First-principles data

According to r²SCAN, Ba3AgBiO6 (R-3c, No. 167) has an energy above hull (E_hull) of 0.0 meV/atom, a cohesion energy of 4.62 eV atom⁻¹, a density of 7.11 g/cm³ and a formation energy per atom including spin-orbit coupling of -2.005 eV atom⁻¹. According to r2SCAN+rVV10, Cs12O3Cl5 (P-62m, No. 189) has a number of electrons per f.u. not assigned to any atom of 0.33. At the r²SCAN level, VRuIr (Cmcm, No. 63) shows a Fermi-level DOS including spin-orbit effects of 0.97 per eV per atom and a cohesive energy with SOC of 6.03 eV atom⁻¹. According to r2SCAN+rVV10, Ba2PtBi5 (I4mm, No. 107) has a ⟨q_Bader⟩(Ba) of 1.25 e, a ⟨q_Bader⟩(Pt) of -0.96 e and a ⟨q_Bader⟩(Bi) of -0.31 e.